With PBEsol on HSE06 geometries, we obtain for the vacancy–vacancy complex (VO–VO) in ordered Hf0.5Zr0.5O2 in Pc, no. 7 (polar orthorhombic phase, Hf and Zr in alternate (001) planes, charge -1, spin 1/2, on the O site with 2 Hf and 2 Zr at a mean 2.19 Å and the O site with 2 Hf and 2 Zr at a mean 2.19 Å, about C1 symmetry, nucleus: Zr with 6 O at 2.09 to 2.33 Å, 3.44 Å from the atom with the most spin) (remark: hardly checked against measurements for such a metal; this charge is never the stable one; much of the isotropic part may be the PAW potential's error; the isotropic part is numerically unsure by about 3 MHz; the orbital term is left out, and may be large; the isotropic part lacks core polarization) an isotropic component of the ⁹¹Zr hyperfine tensor of 11.4 MHz.
Calculations on polar Pca2₁ ZrO2 containing Y on 6.25% of cation sites together with compensating O-site vacancies on 1.56% of O sites ((001) film at +2% biaxial strain, one quasi-random Zr30Y2O63 cell, single domain, axis 1 the long one and 3 along the polarization as counted from fluorite) with r2SCAN+rVV10 (remark: not checked against measurements) yield a piezoelectric coefficient e33 of -2.08 C/m2, a piezoelectric coefficient e31 of -2.64 C/m2, a piezoelectric coefficient e32 of -2.05 C/m2, a piezoelectric coefficient e15 of -0.47 C/m2 and a piezoelectric coefficient e24 of 0.54 C/m2.
Calculations on the reaction MoO2Cl2 → MoO2Cl2* (between the inhibitors) at a full inhibitor layer of aniline (bound by aniline → C6H6N* + ½ H2; 4.5 per nm²) on TiN (100), bare (1.78 nm² cell, gas at 10 Pa) with transition-state theory on r2SCAN+rVV10 (remark: not checked against measurements; from a constrained structure, not a true saddle; its electronic state is in doubt; the top may be a constrained point on the way into the layer; with estimated vibrations) yield a log10(r_net / s⁻¹) per site at 250 °C, competing reactions neglected of -8.6, a log10(r_net / s⁻¹) per site at 400 °C, competing reactions neglected of -6.8 and a log10(r_net / s⁻¹) per site at 550 °C, competing reactions neglected of -5.6.
Calculations on an interstitial O2 molecule in amorphous InGaZnO4 (cooled at 3 K/ps) (at a site beside a void where it rests at charge 0 as a triplet O2 molecule, with O bonded to Zn at 2.25 Å, and O bonded to In at 2.52 Å) with HISS (remark: a learned potential made the glass; not checked against measurements, and a related check on crystals missed; one site in one model) yield a transition level (0/2-) below E_c of 1.19 eV, an acceptor level (0/-) below E_c of 1.46 eV and a double acceptor level (-/2-) below E_c of 0.92 eV.
Calculations on the reaction Sc(Me-amd)3* → Sc(Me-amd)2* + Me-amd* on Al/Sc-terminated Al3Sc(111) (Me-amd: N,N'-dimethylacetamidinate) with optB88-vdW//rev-vdW-DF2 (remark: the same calculation in rev-vdW-DF2 missed its lab check) yield an energy barrier for the surface reaction from the adsorbed initial state of 0.17 eV and a transition-state level on the energy profile, with the gas-phase reactant as zero of -2.63 eV.
With rev-vdW-DF2, we obtain for SiClN(C(CH3)(NCH(CH3)2))(CH(CH3)2) adsorbed on Si-terminated NiSi2(111) a Si-Cl bond length of the adsorbed species of 2.10 Å.
Calculations on bis(ethylcyclopentadienyl)ruthenium adsorbed on a full inhibitor layer of pivalic acid (bound by tBuCOOH → C5H9O2* + ½ H2; 3.4 per nm²) on pristine Cu(111) (1.48 nm² cell, gas at 10 Pa) with transition-state theory on rev-vdW-DF2//r2SCAN+rVV10 (remark: not checked against measurements; with estimated vibrations) yield a common logarithm of the fraction of sites occupied by the intact molecule at equilibrium at 250 °C, disregarding reactions of -10.4.
With r2SCAN+rVV10, we obtain for trifluoroacetylacetone (enol) adsorbed on hydroxylated anatase TiO2(001), with 4.7 terminal OH per nm² (coverage 0.78 per nm², intact) (remark: the real surface's reconstruction is left out) an energy cost of deforming the surface to its adsorbed geometry of 0.34 eV, a deformation energy of the adsorbate of 0.07 eV, an adsorbate-surface interaction energy E_int at the adsorbed geometry of -1.31 eV and a non-local van der Waals contribution to the adsorption energy of -0.45 eV.
Calculations on the reaction H(g) → H(surface) on initially bare Ni(110), after adsorbing 5.9 H per nm² (0.68 nm² cell) with rev-vdW-DF2//r2SCAN+rVV10 (remark: r2SCAN+rVV10 missed its lab check; its electronic state is in doubt) yield an integral reaction energy at this coverage, averaged from zero coverage of -2.87 eV.
Calculations on the reaction MoO2(NH3)* → MoO2(NH2)* + H* on Mo/N-terminated β-Mo2N(001) with rev-vdW-DF2 (remark: this method missed its lab check) yield an energy barrier for the surface reaction from the adsorbed initial state of 1.30 eV.
Calculations on SiH4 adsorbed on Ni/Si-terminated NiSi(111) precovered with 1.9 acac per nm² (1.54 nm² cell, acac: acetylacetonate) with RPBE//rev-vdW-DF2 (remark: the same calculation in rev-vdW-DF2 missed its lab check on clean surfaces; the clean surface's cell may differ in width) yield an adsorption energy relative to that on the clean surface (positive = destabilized) of 0.07 eV.
With DFT (r2SCAN), we obtain for a Zn atom (bonded to 4 O; 3.27 Å from the defect) at an O vacancy (charge 0; the missing O was bonded to 2 In and 1 Zn; nearest metals In at 1.4 Å, In at 2.1 Å, Zn at 2.2 Å, In at 3.2 Å and Zn at 3.3 Å) in In-Ga-Zn oxide (amorphous, 5:1:3 metal atomic ratio) (remark: such values missed their lab check; a learned potential made the glass) a QCC C_Q for Zn-67 of -18.2 MHz and an asymmetry parameter of the nuclear quadrupole interaction of 0.78.
Calculations on the reaction Hf(NMe2)4 → Hf(NMe2)3* + NMe2* (Hf(NMe2)4 = tetrakis(dimethylamido)hafnium) at a full inhibitor layer of aniline (bound by aniline + OH* → C6H6N* + H2O; 4.2 per nm²), less one molecule per cell, on Cu2O(100) with 5.6 bridging OH per 100 Å² (model for the native oxide on copper) (1.43 nm² cell) with r2SCAN+rVV10 yield a reacting Hf–O bond distance at the saddle point of 2.04 Å, a reacting N–Cu bond distance at the saddle point of 1.99 Å and a reacting Hf–N bond distance at the saddle point of 3.06 Å.
With ωB97M-V//ωB97X-D3(BJ), we obtain for dissociative electron attachment to gas-phase InHFCl yielding InHF⁻ + Cl (remark: not checked against measurements) a 0 K thermochemical threshold energy of 1.94 eV.
Calculations on GaN (wurtzite), La content 33.3% of cation sites ((0001) film at +2% biaxial strain, one quasi-random Ga32La16N48 cell, single domain) with DFT (r2SCAN) (remark: not checked against measurements) yield an elastic modulus C11 of 165 GPa, an elastic modulus C12 of 91 GPa, an elastic modulus C13 of 87 GPa, an elastic modulus C33 of 185 GPa and an elastic modulus C44 of 43 GPa.
Calculations on an O atom (bonded to 2 In and 1 Ga at 1.88 to 2.24 Å) in amorphous In-Ga oxide (In:Ga = 3:1) (defect-free, quenched sample 3) with LAK on r2SCAN geometries (remark: such values missed their lab check; a learned potential made the glass) yield a ¹⁷O quadrupolar coupling constant C_Q of 3.02 MHz.